First-principles data

monoclinic V₃BiPb₃O₁₂ [Cc, no. 9], on the r2SCAN structure; G0W0@PBE; computed smallest direct gap 4.26 eV
AlO₁.₂₉N₀.₁₄/AlGaAs₂ interface; r2SCAN meta-GGA (remark: a learned potential made the glass; this method failed its lab check); gate dielectric density 3.122 g/cc; electronic dielectric constant of the gate insulator 2.936
LiAuF4 [C2/c], 197Au Mössbauer spectrum; r2SCAN meta-GGA; nuclear quadrupole splitting of Au -2.38 mm/s; Vzz(Au) -22.3 ×10²¹ V/m²; EFG asymmetry (Au) 0.22
cubic InSb(111)A/cubic HfO₂(111); r2SCAN+rVV10; dipole potential step across the interface 0.70 eV